tetragonal ordered Sn$_{0.5}$Si$_{0.5}$O$_{2}$ (100) surface (P-42$_{1}$m), 4.5 Å thin film / HSE06+D3(BJ)-ATM / calculated smallest direct gap 4.347 eV
hexagonal Cu$_{2}$CdSn (11-20) surface (P-6m2), 6.3 Å thin film / GGA-PBE / N(E) within ~0.2 eV of E$_{F}$ 0.522 states/eV per atom
m-GaTe, 2D sheet, 1-layer / PBE+D3(BJ) / effective mass of electrons 0.31 mₑ
tetragonal SrSnP (001) surface (P4/nmm), 8.9 Å thin film / r²SCAN / avg. NN distance r$_{NN}$ 2.634 Å / separation of the film's two opposite outermost atomic planes 7.869 Å / shortest nearest-neighbor distance 2.429 Å
monoclinic CaCdC$_{2}$O$_{6}$ (P2$_{1}$/c) / r²SCAN (remark: doubtful: the cell and its end members may not have kept one structure) / enthalpy of mixing ΔH$_{mix}$ from the Pnma end members CaCO$_{3}$ and CdCO$_{3}$ -2.737 meV/atom
body-centered cubic Ag / GGA-PBE (remark: doubtful) / N(E) within ~0.4 eV of E$_{F}$ 0.287 states/eV per atom
monoclinic ordered Ge$_{0.75}$Si$_{0.25}$O$_{2}$ (C2/m), Sb-on-Si substitution (Sb$_\text{Si}$), substitution level 1/4 / GGA-PBEsol / ΔE$_{sub}$ 5.88 eV
tetragonal ordered Sn$_{0.5}$Si$_{0.5}$C (P-4m2), neutral Sn on the Si site (Sn$_\text{Si}$), relative to the pure elements, supercell of 32 atoms / GGA-PBE / E$_{form}$ 1.89 eV
monoclinic ordered In$_{0.5}$GaAl$_{0.5}$O$_{3}$ (Cm), neutral Ga vacancy (V$_\text{Ga}$) (4-fold site), 30-atom supercell / HSE06@PBE / calculated largest energy gap near the Fermi level 1.794 eV / calculated energy separation between the highest filled and lowest empty states 0.698 eV / net spin magnetisation per cell 3 μ_B / largest local spin magnetic moment μ$_{spin}$ 0.412 μ_B
rock-salt HfC (001) surface (Fm-3m), 6.9 Å thin film / GGA-PBEsol (remark: doubtful: it includes the strain energy of another functional's geometry) / γ$_{surf}$ 1.99 J/m^2; vs measured: HfC (phase not stated): mean surface energy = 1.825 J/m² (1773 K, multiphase equilibrium)
ilmenite KSbO$_{3}$ (11-20) surface, 5.5 Å thin film / GGA-PBEsol (remark: doubtful: it includes the strain energy of another functional's geometry) / γ$_{surf}$ 0.70 J/m^2
tetragonal ordered GaSb$_{0.5}$P$_{0.5}$ (P-4m2) / GGA-PBE / calculated bandgap energy 0.00 eV
HfNCl (Pmmn), neutral Cl-on-N antisite, 24-atom cell, from the pure elements / LDA (remark: doubtful: it includes the strain energy of another functional's geometry) / E$_{form}$ 2.05 eV
FeB-type ZrSi, neutral native Si interstitial (Si$_\text{i}$), 32-atom supercell / GGA-PBEsol / largest atomic shift in the host crystal 0.313 Å
cubic ordered Cd$_{0.25}$Hg$_{0.75}$Te (P-43m), Ga-on-Cd substitution (Ga$_\text{Cd}$), substitution level 1/4 / PBE+D3 (remark: doubtful: it includes the strain energy of another functional's geometry) / ΔE$_{sub}$ 0.28 eV
BiSbSTe2 (R3m), sheet, 2 layers / HSE06 (remark: doubtful) / E$_{vac}$ − E$_{VBM}$ 4.83 eV
monoclinic TiGe$_{2}$O$_{6}$ (C2) / HSE06 / calculated bandgap energy 5.79 eV
KNaTaNbO6 (F-43m) / revTPSS / mean atomic volume 12.7 Å³ per atom
CuHgSBr (Pmma), Se substituting for Br (site 1 of 2), 12.5% Se / GGA-PBEsol (remark: doubtful: the moment doesn't fit the electron count, so bands are partly filled on this k-mesh) / net spin magnetisation per cell 0.756 μ_B / largest local spin magnetic moment μ$_{spin}$ 0.138 μ_B
Sc2Al3In3O12 (R3) / GGA-PBE / calculated bandgap energy 3.14 eV
rhombohedral Zn$_{2}$PI (R3m), 2D sheet, 1-layer / LDA (remark: doubtful: it includes the strain energy of another functional's geometry) / formation energy per atom -0.33 eV/atom
tetragonal ThSbTe (P4/nmm), La-on-Th substitution (La$_\text{Th}$), substitution level 1/8 / AM05 (remark: doubtful: it includes the strain energy of another functional's geometry) / ΔE$_{sub}$ -1.04 eV
B4 MgO (10-10) surface, 5.7 Å thin film / LDA / electron affinity 2.77 eV; vs measured: MgO (Fm-3m): electron affinity = 1 eV
monoclinic Ni$_{3}$Al$_{4}$ (001) surface (C2/m), 13.7 Å thin film / WC (remark: doubtful: it includes the strain energy of another functional's geometry) / γ$_{surf}$ 1.60 J/m^2
tetragonal ordered LiCuSe$_{0.5}$Te$_{0.5}$ (P4mm), neutral Te vacancy (V$_\text{Te}$), relative to the pure elements, supercell of 24 atoms / optB88-vdW / E$_{form}$ 2.08 eV
monoclinic PdCu$_{5}$ (C2/m) / PET-MAD-S 1.6 (machine-learned potential) / mean atomic volume 12.2 Å³ per atom
tetragonal Pb$_{3}$S$_{2}$Se (I4/mmm), I-on-S substitution (I$_\text{S}$), substitution level 1/10 / GGA-PBEsol / cell length a 4.258 Å / cell parameter along the c axis 18.08 Å / mean dopant–neighbour distance over the 6 closest atoms 3.268 Å / lattice volume change on a per-atom basis 2.556 %
HfZrW2N4O4 (Cm) / GGA-PBEsol / formation energy per atom -1.78 eV/atom
orthorhombic TiCr$_{2}$Si$_{6}$ (001) surface (C222), 6.3 Å thin film / LDA (remark: doubtful) / calculated bandgap energy 0.00 eV
KCl / r²SCAN+D3(BJ) / calculated bandgap energy 5.95 eV; vs measured: band gap = 8.5 eV (NaCl type)
monoclinic Sb$_{2}$S$_{3}$ (C2/m) / r²SCAN+D3(BJ) (remark: doubtful) / orientationally averaged effective hole mass (harmonic average) 2.550 mₑ
monoclinic CdZn$_{5}$Te$_{3}$Se$_{3}$ (Cm) / Stillinger-Weber (force field) / Hill-averaged shear modulus G$_{H}$ 29.17 GPa / Hill Young's modulus E$_{H}$ 76.29 GPa / Γ-point frequency of the computational cell's topmost phonon branch 308.3 cm-1 / Poisson's ratio ν$_{H}$ in the Hill approximation 0.308 / polycrystalline longitudinal sound velocity 4.347 km/s / isotropic aggregate V$_{S}$ 2.291 km/s